First-principles data

Task: estimate the r2SCAN result for R-Nb2O5(111) (C2/m).
Answer: specific surface energy 0.81 J/m²

Q: What does r2SCAN give for the (100) surface of SrAlSiN3 (Cc) (remark: may be polar)?
A: The specific surface energy is 1.88 J/m².

Q: What does r2SCAN give for CaZnBi2(102) (P4/nmm)?
A: The specific surface energy is 0.35 J/m².

Task: estimate the r2SCAN result for HfZr4O(21-1) (C2/c).
Answer: specific surface energy 1.98 J/m²

Q: What does r2SCAN give for LiGe2N3(110) (Cmc21)?
A: The specific surface energy is 1.52 J/m².

Task: estimate the r²SCAN+rVV10 result for TiW7(11-26) (R-3m).
Answer: specific surface energy 4.25 J/m²

Q: What does r²SCAN+rVV10 give for HgZn4S5(11-20) (R3m)?
A: The specific surface energy is 0.55 J/m².

Task: estimate the r2SCAN result for Y4PtIn(110) (F-43m).
Answer: specific surface energy 1.20 J/m²